First-principles data

PBE gives Hg2STe (R-3m) (under 3 GPa) (remark: doubtful: it includes the strain energy of another functional's geometry) an enthalpy difference with respect to the P4/nmm structure of 5.87 meV atom⁻¹.
PBE gives a sheet of PbPS3 (remark: doubtful) a directional harmonic mean hole mass ⟨1/mh*⟩⁻¹ of 4.979 mₑ.